DFT results

the aqueous equilibrium [Zr(OH)2(H2O)6]²⁺ + NO3⁻ + H⁺ ⇌ [Zr(NO3)(OH)(H2O)5]²⁺ + 2 H2O (ligand, in any protonation state: nitrate) was studied in r²SCAN-D4/SMD//B3LYP-D4 with 12 explicit outer waters (remark: not checked against measurements, and ωB97M-V/SMD's mean absolute error on binding constants is 1.8 log units), where its log K at 25 °C equals 2.0. The reaction MoO2Cl* → MoO2* + Cl* (further dissociation; following MoO2Cl2 → MoO2Cl* + Cl*; the grafted Mo is bonded to three Pt of the surface) on bare Pt(111) surface (cell cross-section 1.07 nm² parallel to the surface) was studied in RPBE//r²SCAN+rVV10 (remark: not checked against measurements; its electronic state is in doubt), where its activation energy Ea equals 0.71 eV and its activation energy of the reverse reaction equals 0.04 eV. The reaction GaMe3 → C3H8Ga* + H* (by C-H scission; GaMe3 = trimethylgallium) at a full inhibitor layer of butanethiol (bound by BuSH → C4H9S* + ½ H2; 5.9 per nm²), less one molecule per cell, on bare Mo(110) surface (cell footprint 1.54 nm², gas pressure set to 10 Pa) was studied in transition-state theory on rev-vdW-DF2//r²SCAN+rVV10 (remark: not checked against measurements; from a constrained structure, not a true saddle; the top may be a constrained point on the way into the layer; with estimated vibrations), where its Ea(from adsorbed state, 250 °C) in the Arrhenius rate law equals 1.10 eV, its log10 of the first-order rate constant for reaction of the adsorbed species, in s⁻¹, at 250 °C equals 1.5 and its log10 of the fraction of impinging molecules that react at 250 °C equals -12.3. Within RPBE, an ordered alloy with Mg substituting for 1 of 16 Si atoms in Si (Fd-3m) (F-43m Si₁₅Mg cell, zero net charge, [111] tensile loading, transverse and shear stresses relaxed) (remark: not checked against measurements; earlier instabilities weren't tested) is found to have a theoretical tensile strength, taken at the first true-stress peak of 13.3 GPa, a critical engineering strain εc at peak tensile stress of 17.5 % and a relative change in ideal tensile strength (ITS) compared with the undoped material of -27.6 %. Within ωB97M-V/SMD//B3LYP-D4, the aqueous-phase oxidation of Si(OH)₃-SnH₃ (a cluster representing SiGeSn) at the Si-Sn bond by the HO₂⁻ ion (1 M etchant, +3 explicit H2O, multi-step oxidation) (remark: this method missed its lab check) is found to have a gas-phase electronic contribution to the activation free energy at 25 °C of 22.7 kJ mol⁻¹, a solvation part of ΔG_act (continuum model, T = 25 °C) of 6.0 kJ mol⁻¹, a zero-point correction to the Gibbs free energy barrier at 25 °C of 2.3 kJ mol⁻¹, a thermal enthalpy contribution to the Gibbs free energy of activation at 25 °C of -3.6 kJ mol⁻¹ and an entropic contribution (−TΔS‡) to the Gibbs free energy of activation at 25 °C of 9.6 kJ mol⁻¹. Within HISS, interstitial C near the SiO₂/4H-SiC interfaces on both polar faces (4.2 Å into the 4H-SiC from interface 1, the Si face, (0001), of 4H-SiC against SiO2, bonded to 1 C + 2 Si at charge +2, bonded to 1 C + 3 Si at charge -2, Fermi level at the VBM of 4H-SiC, against graphite) (remark: one site in one model; its depth differs with its charge; not checked against measurements) is found to have an E_f (q = -1) of 9.14 eV and an E_f (q = -2) of 12.86 eV. perovskite SrSnO3 ((110) film at -2% biaxial strain, space group Pnma, pseudocubic axes a ≤ b) was studied in LDA (remark: the same calculation in PBEsol on the r2SCAN+rVV10 structure missed its lab check), where its high-frequency dielectric constant along a equals 4.33, its ε∞ along b equals 4.33 and its cc component of the high-frequency dielectric tensor ε∞ equals 4.27. wurtzite AlN with Gd on 8.33% of the cation sites ((0001) film at 0% biaxial strain, one quasi-random Al44Gd4N48 cell, uniform polarization reversal through the layered hexagonal structure) was studied in LDA (remark: not checked against measurements), where its ΔEsw (switching barrier) equals 392.9 meV per formula unit and its energy of the switched state relative to the initial state, with the dopant sites unchanged equals 0.6 meV per formula unit. The reaction [C2H5O]* + MoCl5 → Cl* + [C2H5O]MoCl4 at a full inhibitor layer of ethanol (bound by EtOH → C2H5O* + ½ H2; 6.7 per nm²) on clean TiN (100) facet (cell footprint 1.78 nm², gas pressure set to 10 Pa) was studied in transition-state theory on optB88-vdW//r²SCAN+rVV10 (remark: not checked against measurements; each molecule is taken to wait as the bound ion; from a constrained structure, not a true saddle; the adsorbed precursor is ionized, so this holds only at about one per cell; the separated products may be too high; with estimated vibrations), where its log10 of the net turnover frequency in s⁻¹ at 250 °C, neglecting competing reactions equals -9.7, its log10 of the net turnover frequency in s⁻¹ at 400 °C, neglecting competing reactions equals -7.7 and its log10 of the net turnover frequency in s⁻¹ at 550 °C, neglecting competing reactions equals -6.7. Within a collision-limit estimate on PBE0-D3(BJ), the gas-phase reaction LaCl3(PH3) → LaCl3 + PH3 (remark: not checked against measurements) is found to have a log10 of the upper-bound first-order rate constant (s⁻¹) in the high-pressure limit at 200 °C of 9.7, a log10 of the upper-bound first-order rate constant (s⁻¹) in the high-pressure limit at 300 °C of 11.0 and a log10 of the upper-bound first-order rate constant (s⁻¹) in the high-pressure limit at 400 °C of 11.9. An In atom (bonded to 5 O at 2.06 to 2.22 Å) in a-InGaO (In:Ga = 1:1) (pristine structure from quench run 1) was studied in r2SCAN (remark: such values missed their lab check, which had only other elements; a learned potential made the glass), where its ¹¹⁵In quadrupolar coupling constant C_Q equals 82 MHz and its electric field gradient asymmetry parameter equals 0.51. a zero-bias MIM junction of FE Hf₀.₅Zr₀.₅O₂(111) (Pca2_1) with Ru(0001) on both sides (6 cation planes thick, ordered alloy, at +2% biaxial strain, hcp Ru strained to fit the film, abrupt single-domain model, polarization counted from cubic fluorite) was studied in r²SCAN+rVV10 (remark: not checked against measurements), where its out-of-plane polarisation at the film centre normalised to the bulk value equals 112 %. An ordered monolayer of the phosphonic acid C2H7O3P (R-PO(OH)2 → RPO3H* + H*, R = ethyl, H* on a surface anion) on bare anatase TiO2(101) (5.17 molecules per nm², 2 per cell) was studied in optB88-vdW on rev-vdW-DF2 geometries (remark: this kind of calculation missed its lab check; such changes were mostly too negative; protons moved, so the layer isn't quite the equation's product), where its coating-induced vacuum level shift without band bending equals -1.58 eV. Within HSE06-D3(BJ)//r²SCAN+rVV10, the reaction O-H* + MoCl5 → O-MoCl4* + HCl on amorphous Si2N2O with 1.7 NH2, 3.4 OH and 3.4 NH per nm² (1.18 nm² cell) (remark: r2SCAN+rVV10 missed its lab check on barriers; its edge-sharing tetrahedra may be unusually reactive; one patch of a glass that a learned potential made; the products lie above the transition state; the saddle may be that of another motion; the slab has a lower form) is found to have a transition-state energy referenced to the reactants at infinite separation of -1.08 eV and a largest on-path barrier, referenced to a local minimum along the path of 1.11 eV. the gas-phase reaction Ti(NMe2)(OH)3 → Ti(NMe2)(OH)2 + OH was studied in CCSD(T)//PBE0-D3(BJ) (remark: not checked against measurements), where its bond dissociation enthalpy at 298 K equals 449.9 kJ mol⁻¹. Within optB88-vdW//r²SCAN+rVV10, the reaction [C6H13S]* + Hf(NMe2)4 → NMe2* + [C6H13S]Hf(NMe2)3 (Hf(NMe2)4 = tetrakis(dimethylamido)hafnium) at a full inhibitor layer of hexanethiol (bound by HexSH → C6H13S* + ½ H2; 6.1 per nm²), less one molecule per cell, on bare W(110) surface (cell footprint 1.48 nm²) (remark: not checked against measurements; from a constrained structure, not a true saddle; the reference layer relaxed to a lower form) is found to have a transition-state energy referenced to the reactants at infinite separation of 6.14 eV and a reaction barrier from the adsorbed state of 7.17 eV. Within r2SCAN, interstitial H in amorphous In-Ga-Zn oxide (In:Ga:Zn = 1:2:1) (charge -1, with H bonded to Ga at 1.58 Å, Zn at 2.03 Å, and 2.44 Å from the nearest O) (remark: a learned potential made the glass; this method's wavenumbers just missed their lab check) is found to have a highest harmonic vibrational frequency of H of 1812 cm^-1 and a Bader atomic charge of H of -0.41 e. An O atom (neighbours Zn at 1.91 Å (which has 4 O), Ga at 1.97 Å (5 O), In at 2.10 Å (5 O); 3.74 Å from the defect) at an O vacancy holding one H (charge -1; as H on metal; the missing O was bonded to 2 In and 2 Ga; nearest metals Ga at 2.1 Å, In at 2.4 Å, Ga at 2.4 Å, In at 2.8 Å and In at 3.2 Å) in melt-quenched amorphous InGaZnO₄ (quench rate 270 K/ps) was studied in LAK ΔSCF on r²SCAN geometries (remark: not checked against measurements; a learned potential made the glass; it may ionize in a larger cell; metals trap two of the electrons, and in HSE06 such forms are almost never as stable as charge +1; includes a lasting rearrangement of the glass; without the cell's charged background, about 0.2 eV higher per unit of positive charge), where its O 1s XPS binding energy shift vs. the mean over O atoms in the defect-free film equals -0.61 eV. Within HSE06-D3(BJ)//r²SCAN+rVV10, PH3 adsorbed on Si0.5Ge0.5(100)-(2×1), with one H on each dimer atom (1.22 nm² cell) (remark: not checked against measurements; one random arrangement of the alloy) is found to have a molecular ΔE_ads (negative for binding) of -0.33 eV. Within r²SCAN on r²SCAN+rVV10 geometries, a free-standing (100) film of 6 cation layers cut from rutile (P42/mnm) SnO2 (2×1 cell, with 2 HCl taken up on each face per 30 Å² cell) (remark: not checked against measurements) is found to have a γ_surf (mean of both faces, relative to the crystal and free HCl at 0 K) of -0.35 J/m^2, an energy relative to bulk rutile (P42/mnm) and isolated HCl at 0 K of -109.5 meV per cation and a total-energy change on adsorption per HCl added to the pristine slab (negative if stabilizing) of -1.706 eV. Cl adatom on Co/Si-terminated CoSi₂(110) was studied in RPBE//rev-vdW-DF2 (remark: the same calculation in rev-vdW-DF2 missed its lab check), where its energy of adsorption (negative = exothermic) equals -2.90 eV and its formation energy referenced to gas-phase HCl and H₂ equals -0.70 eV. the fluorine–rhenium neutral-atom pair in isolation (lowest state found, referenced to the free atoms) was studied in scalar-relativistic MP2 (remark: not checked against measurements), where its interatomic potential energy U(r) at r = 0.6 Å equals 529.3 eV and its interatomic potential energy U(r) at r = 0.7 Å equals 290.7 eV. Within harmonic transition-state theory on optB88-vdW//rev-vdW-DF2, the reaction Rh(EtCp)(cod)* + O* → Rh(cyclo[C(CHCH3)CHCHCHCH])(cod)* + OH* on Rh(111) (cod: 1,5-cyclooctadiene) (remark: the same calculation in rev-vdW-DF2 missed its lab check on barriers; the barrier may be too low, as DFT didn't follow the whole path) is found to have a 200 °C forward rate constant per site at unit coverages, log10(k/s⁻¹) of 3.0, a 300 °C forward rate constant per site at unit coverages, log10(k/s⁻¹) of 4.7, a 400 °C forward rate constant per site at unit coverages, log10(k/s⁻¹) of 5.9 and a log10 kb (s⁻¹ per site, unit coverages) at 300 °C of -8.2. Within rev-vdW-DF2//r²SCAN+rVV10, SiH3(NEt2) adsorbed on bare α-Al2O3(0001) (coverage 0.73 per nm², reacted: split into SiC4H12N (on Al and O) and H (on Al), 1 Si-H bond opened) (remark: not checked against measurements; other products may be lower) is found to have a reactive chemisorption energy, gas-phase reference (negative = exothermic) of -2.41 eV. An O atom (neighbours In at 2.09 Å (which has 5 O), In at 2.19 Å (6 O), In at 2.27 Å (5 O), In at 2.27 Å (5 O); 2.54 Å from the defect) at an O vacancy (charge +1; the missing O was bonded to 3 In and 1 Zn; nearest metals In at 2.1 Å, In at 2.3 Å, Zn at 2.6 Å, In at 2.7 Å and Zn at 2.9 Å) in In-Ga-Zn oxide (amorphous, 3:1:1 metal atomic ratio) was studied in LAK on r²SCAN geometries (remark: not checked against measurements; a learned potential made the glass; it may ionize in a larger cell; this form is never the stable one in HSE06), where its A_iso(¹⁷O) equals -54.6 MHz, its ¹⁷O hyperfine principal value (smallest in magnitude) equals -50.0 MHz, its oxygen-17 principal hyperfine parameter A of intermediate magnitude equals -50.3 MHz and its ¹⁷O HFC tensor principal value of greatest magnitude equals -63.6 MHz. aqueous Ga-P scission with OH⁻ as the etching species (Ga(OH)₂(H₂O)-PH₂ cluster for GaP) (no further explicit waters, etchant at 1 mol/L, an alternative to the lowest path found, hydrolysis) was studied in ωB97M-V/SMD//B3LYP-D4 (remark: this method missed its lab check; the metal has fewer neighbors than in many solids, so may react far more easily than its film; the metal may hold too few waters; with so few waters the separated reactants lie too high, so the etchant seems too reactive; ωB97M-V's barriers on metals are below measured ones), where its Gibbs free energy barrier at 25 °C (largest rise from the reactants or any preceding minimum) equals 125.5 kJ mol⁻¹. the 180° ferroelectric domain wall parallel to (110) in the polar orthorhombic (Pca2_1) phase of Hf₀.₅Zr₀.₅O₂ (a twin that exchanges a and b, by the operation (b,a,-c), cations ordered in planes that alternate along c) was studied in PBEsol (remark: not checked against measurements), where its domain wall formation energy (DWE) equals 484.4 mJ/m², its DW motion barrier for a uniform one-step displacement of the whole wall, O confined to its cation tetrahedron equals 99.5 mJ/m² and its polarisation change across the wall, with oxygen remaining in its cation tetrahedron equals 108.8 μC/cm². Within r2SCAN, a H interstitial defect (Hᵢ) in beta-Si₃N₄ is found to have a net atomic charge of H from Bader analysis, defect charge state +1 of 0.45 e and a net atomic charge of H from Bader analysis, defect charge state -1 of -0.80 e. a free-standing (-101) film of 8 cation layers cut from monoclinic (P21/c) HfO2 (with 3 H2O taken up on each face per 35 Å² cell) was studied in r²SCAN on r²SCAN+rVV10 geometries (remark: not checked against measurements), where its ΔE vs. bulk m-phase (P21/c) and free H₂O at 0 K equals -82.4 meV per cation. Within transition-state theory on r²SCAN+rVV10 (no better than guessing on published processes), the initial uptake of Mo(CO)6 after the inhibitor trichloro(propyl)silane (100 Pa; a layer with a one-molecule gap in each cell wherever it stays) on bare W(110) versus amorphous Si₃N₄ with 4.3 NH₂ and 4.3 NH per nm² (at 10 Pa precursor) (remark: this method missed its lab check on sticking probabilities; first steps on ideal surfaces, not a film's selectivity; one patch of a glass that a learned potential made; the slab has a lower form; this approach missed its lab check on selectivity; uptake on Si3N4 may be too low; uptake on W(110) is rough) is found to have a log10 of the W(110)/Si₃N₄ uptake rate ratio at 150 °C of 21.4 and a log10 of the W(110)/Si₃N₄ uptake rate ratio at 250 °C of 18.1. Within HSE06 on r²SCAN+rVV10 geometries, a bilayer of α-In2Se3 (fourfold side up) on α-In2Se3 (fourfold side down) in AbBcA BcAaB stacking (stacking listed bottom to top, anions in uppercase) (remark: not checked against measurements) is found to have a valence band maximum at 0.33 of the way from Γ to M relative to the upper vacuum level of -5.507 eV, a fraction of the VBM probability density in layer 1 from the bottom of 50 %, a fraction of the VBM probability density in layer 2 from the bottom of 50 %, an E_CBM at Γ w.r.t. the vacuum above the top surface of -4.135 eV, a wavefunction weight on layer 1 from the bottom at the conduction band edge Ec of 50 % and a wavefunction weight on layer 2 from the bottom at the conduction band edge Ec of 50 %. Within PBE0-D3(BJ)//ωB97X-D3(BJ), the gas-phase dissociative electron attachment e⁻ + Si(O)Me2 → SiMe2⁻ + O (remark: not checked against measurements) is found to have a thermochemical threshold at 0 K of 5.93 eV.